Within DFT-r2SCAN, a substitutional lead impurity at the scandium site (site 2 of 2) in monoclinic YSc<sub>4</sub>In<sub>2</sub>N<sub>7</sub> (C2/m) (1 in 8) is found to have a total spin magnetic moment of the cell of 1 μB and a maximum site-projected spin moment of 0.187 μB. The (110) facet of β-lead dioxide (P4<sub>2</sub>/mnm) (7.1 Å film) was studied in GW (G₀W₀@PBEsol), where its calculated band gap equals 1.12 eV. In experiments on bulk PbO2 (β, P42/mnm), the optical gap is 1.7 eV.